DFT results

MgLa₂SiO₆ (R3̄) / DFT (r2SCAN) / electron band mass: 0.89 m_0
SrCaAuCu (Amm2) / DFT (r2SCAN) / electron-phonon interaction constant lambda: 0.259 / average distance an electron travels between collisions at 300 K: 11.14 nm
Cu2MoBr6 (R-3) / r²SCAN+rVV10 / DOS near EF (about ±0.2 eV): 0.564 states/eV per atom / spin polarisation of the electronic states near the Fermi level: 98.57 % / highest spin moment of any atom: 1.981 Bohr magnetons
CoPt₈ (I4/mmm) / vdW-DF2 / ΔEf: -0.04 eV atom⁻¹
Ti₂MoCu (Fm3̄m) / DFT-LDA / ΔEf: -0.15 eV atom⁻¹
Cs₂Cd₂SnTe₄ (C2/m), ε_[100] = -1%, uniaxial / DFT (r2SCAN) / cell parameter a: 17.23 angstrom / b-axis length: 4.724 angstrom / lattice constant c: 9.016 angstrom / mass density: 5.337 g cm⁻³ / mean NN distance: 3.105 angstrom / shortest Te–neighbor distance in the first coordination shell: 2.768 angstrom
Hf4ZnGaN2 (P-6m2) / hybrid DFT (HSE06) / calculated Eg: 0.00 eV
HfMoS₄ (R3m) / optB88-vdW / DOS near EF (about ±0.2 eV): 0.220 states/eV per atom